DFT results

Ba3InN (No. 12) | r2SCAN | field gradient Vzz at N -0.94 10²¹ V/m² | asymmetry η of the gradient at N 0.02 | frequency of ¹⁴N's highest NQR line 0.449 MHz
Nb3N2 (No. 167) | r2SCAN | field gradient Vzz at N -0.17 10²¹ V/m² | asymmetry η of the gradient at N 0.00 | frequency of ¹⁴N's highest NQR line 0.0616 MHz
beta-beryllium nitride | r2SCAN | field gradient Vzz at N 2.54 10²¹ V/m² | asymmetry η of the gradient at N 0.00 | quadrupole coupling of ¹⁴N 1.255 MHz